Computed values

Sc2SeS (R-3m) was studied in r²SCAN, where its root-mean-square Fermi velocity equals 4.79 10⁵ m/s, its plasma frequency along a equals 4.38 eV, its plasma frequency along b equals 4.38 eV and its plasma frequency along c equals 2.53 eV.
Within r²SCAN, TaB (Cmcm) is found to have a root-mean-square Fermi velocity of 7.52 10⁵ m/s, a plasma frequency along a of 4.40 eV, a plasma frequency along b of 5.41 eV and a plasma frequency along c of 5.48 eV.
Within r²SCAN, rhombohedral Pt1 Te1 (R-3m) is found to have a root-mean-square Fermi velocity of 8.61 10⁵ m/s, a plasma frequency along a of 6.73 eV, a plasma frequency along b of 6.73 eV, a plasma frequency along c of 5.10 eV and a mean plasma frequency within the layers in r2SCAN of 6.73 eV.
Ti4Ni3 (R-3) was studied in r²SCAN, where its root-mean-square Fermi velocity equals 1.71 10⁵ m/s, its plasma frequency along a equals 1.66 eV, its plasma frequency along b equals 1.66 eV and its plasma frequency along c equals 2.72 eV.
orthorhombic Au1 Ta2 (Fmmm) was studied in r²SCAN, where its root-mean-square Fermi velocity equals 6.41 10⁵ m/s, its plasma frequency along a equals 6.25 eV, its plasma frequency along b equals 6.40 eV and its plasma frequency along c equals 4.63 eV.
hexagonal C1 In1 Lu2 (P63/mmc) was studied in r²SCAN, where its root-mean-square Fermi velocity equals 5.25 10⁵ m/s, its plasma frequency along a equals 4.52 eV, its plasma frequency along b equals 4.52 eV and its plasma frequency along c equals 0.56 eV.
cubic Al1 C1 Zr3 (Pm-3m) was studied in r²SCAN, where its root-mean-square Fermi velocity equals 4.65 10⁵ m/s, its plasma frequency along a equals 3.51 eV, its plasma frequency along b equals 3.51 eV and its plasma frequency along c equals 3.51 eV.
tetragonal Ag4 Sb1 Se5 (I4/m) was studied in r²SCAN, where its root-mean-square Fermi velocity equals 4.88 10⁵ m/s, its plasma frequency along a equals 3.07 eV, its plasma frequency along b equals 3.07 eV and its plasma frequency along c equals 4.72 eV.